DFT results

Calculations on hcp Cu (+2% biaxial strain in the (0001) plane) with EAM (force field) yield an energy relative to the unstrained structure of 7.246 meV atom⁻¹ and an average in-plane stress (σxx + σyy)/2 (tensile > 0) of 4.768 GPa. Calculations on B1 TaC (+0.75% uniaxial strain along [111]) with PBEsol yield a calculated E_gap of 0.00 eV. With PET-OMAD-S (machine-learned potential), we obtain for CdSiPSb (space group R3m) an elastic constant C11 of 28.97 GPa, an elastic constant C12 of 74.88 GPa, an elastic constant C13 of 47.08 GPa, an elastic constant C33 of 104.2 GPa and an elastic constant C44 of 16.53 GPa. Calculations on MoSe2 (space group Pa-3) (at 1.5 GPa) with rev-vdW-DF2 yield a density of electronic states g(E) within roughly 0.4 eV on either side of the Fermi level of 0.626 states/eV per atom, a spin polarization around the Fermi energy of -14.18 % and a maximum atom-resolved spin moment of 1.663 μ_B.